According to HSE06+D3(BJ), the (100) MgCaH₄ surface (P2₁/m, monoclinic) (17.3 Å slab) has an EA of 2.89 eV.
According to MACE-MPA-0 (machine-learned potential), CuScTe₂ (P3m1, trigonal) has a modulus of rigidity (Hill average) of 22.18 GPa, an aggregate Young's modulus Y (VRH) of 58.91 GPa, a c11 of 89.81 GPa, a c12 of 43.44 GPa, a c13 of 38.80 GPa and a c33 of 92.35 GPa.